- adsorbate-free Ru(0001), surface Ru atom (bonded to 9 Ru, and to Cl of the adsorbate; level with the adsorbate-free surface's top heavy atom; one of 5 alike) beside the adsorbed product of the step SiCl4 → SiCl3* + Cl*, areal coverage of 0.99 per square nanometer: r²SCAN on r²SCAN+rVV10 geometries (remark: the product may have lower forms) Bader charge of Ru (ground state) 0.08 e, Bader charge of Ru (with the core hole, counting its charge) -0.20 e, range of the initial-state Ru 3d5/2 shifts over the like atoms (highest less lowest) 0.05 eV
- NH3* dissociation to NH2* and H* on the Mo(321) surface at a Cp precoverage of 2.4 nm⁻², in-plane cell area 1.67 nm²: RPBE//rev-vdW-DF2 (remark: the layer rearranges into a lower form than its reference; the layer has a lower arrangement that the search missed) reverse activation barrier from the separately adsorbed products 2.15 eV
- a free-standing (101) film of 6 cation layers cut from tetragonal (P42/nmc) ZrO2, indexed on a 3.6 × 3.6 × 5.2 Å cell, bare, doped with 1 Al for Zr and 1 F for O per 45 Å² cell, dopants in the second cation layer: one-shot HSE06 on r²SCAN+rVV10 orbitals and geometries (remark: not checked against measurements; the k-mesh can miss a band edge) ionisation energy (face near the dopants) 7.85 eV, ionisation energy (far face) 7.89 eV, electron affinity (face near the dopants) 2.36 eV, electron affinity (far face) 2.40 eV, theoretical band gap (counting any surface states) 5.49 eV
- HfZrO4 (Pc), La on Zr's site, net spin 2 μB at charge +1 and 1 μB at charge 0: DD-r²SCAN (remark: the same atoms are lower as another defect) mass-weighted displacement ΔQ between the charge states (+1/0) 3.00 amu^½ Å, largest displacement of an atom between the charge states (+1/0) 0.20 Å
- amorphous mixed oxide of indium, gallium and zinc in the atomic proportions 1:3:6, O atom (bonded to 2 In and 2 Zn at 1.99 to 2.16 Å), defect-free, melt-quenched sample 8: HSE06 on r²SCAN geometries (remark: such values missed their lab check; a learned potential made the glass) quadrupole coupling C_Q of ¹⁷O -1.79 MHz
- In at the Σ7 (111) twist grain boundary in fcc Cu, one solute atom per 1.16 nm²: DFT (r2SCAN) (remark: this method missed its lab check) segregation energy from a substitutional site in bulk Cu (negative if bound) (most stable site) -0.27 eV
- calcium-doped zinc blende ZnS, 4.17 at.% on the cation sublattice, zero stress, one Zn46Ca2S48 special quasirandom structure (SQS): DFT (r2SCAN) (remark: not checked against measurements) lattice constant a 5.426 Å
- clean (111) surface of gold, etch step CH3Cl(g) → CH3 (on 1 Au) + Cl (on 3 Au) (CH3Cl breaking its C-Cl bond), surface area of 1.16 nm² per cell: r²SCAN+rVV10 zero-point correction to the activation barrier (from the adsorbed state) -0.07 eV, zero-point correction to the transition-state energy (relative to the separated reactants) -0.05 eV, zero-point correction to the adsorption energy before reaction 0.02 eV, zero-point correction to the reaction energy (from the separated reactants to the product) -0.04 eV
- stibnite Sb2S3 (Pnma, orthorhombic), F_{S} defect, 4c site, 3 Sb neighbors, mean distance 2.75 Å, chemical potentials giving the lowest formation energy: Δμ(F) = -3.35 eV, Δμ(S) = -0.53 eV (elemental references): r²SCAN+rVV10 with HSE06 band edges (remark: not checked against measurements) formation energy with Fermi level at valence band top (charge +1) -0.52 eV, formation energy with Fermi level at valence band top (charge 0) 0.90 eV, formation energy with Fermi level at valence band top (charge -1) 2.18 eV, formation energy with Fermi level in mid gap 0.39 eV
- bare Pd(111) substrate, ordered monolayer of the carboxylic acid C9H18O2 (R-COOH → RCOO* + ½ H2, R = octyl), surface density 5.09 molecules per nm², 1 in each cell: r²SCAN+rVV10 on rev-vdW-DF2 geometries (remark: this kind of calculation missed its lab check; r2SCAN+rVV10's magnetism here may be an artefact; such changes were mostly too negative) change in work function on coating -1.28 eV
- dissociation of adsorbed CH3OH into adsorbed CH3O and H on Rh(211) at an EtCp precoverage of 1.7 nm⁻², in-plane cell area 1.78 nm²: harmonic transition-state theory on rev-vdW-DF2 (remark: this method missed its lab check on clean surfaces' barriers; any barrier to entering the layer is left out) log10 of the reaction probability per collision from the gas (300 °C, if the layer doesn't block it) -0.4
- ZB Al0.75Sc0.25N containing 8.33% zinc and 8.33% titanium (cation basis), zero stress, one Al28Sc12Ti4Zn4N48 special quasirandom structure (SQS): r²SCAN+rVV10 effective coordination number of Ti 3.9, mean bond length of Ti 1.924 Å, effective coordination number of N 3.8, mean bond length of N 1.945 Å